Calculated properties

Formula & Symmetry & Theory & Mean atomic volume [Å³ per atom] \\
\hline
TlAgThSe3 & Cmcm & r²SCAN+rVV10 & 28 \\
BaMgBi$_{3}$ & Pbcm, orthorhombic & r²SCAN+rVV10 & 33 \\
TaNbCrFe & P4mm, tetragonal & r²SCAN & 15 \\
La$_{5}$Pb$_{3}$P & P6$_{3}$/mcm, hexagonal & r²SCAN & 33 \\
Ti$_{6}$CrBi$_{2}$ & P$\bar{6}$2m, hexagonal & r²SCAN & 19 \\
ScMn2Al4 & I4/mmm & r²SCAN & 16 \\
AgCd$_{2}$AlS$_{4}$ & I$\bar{4}$2m, tetragonal & r²SCAN & 23 \\
Sr$_{4}$RhCuZn$_{2}$ & P$\bar{6}$m2, hexagonal & r²SCAN+rVV10 & 32 \\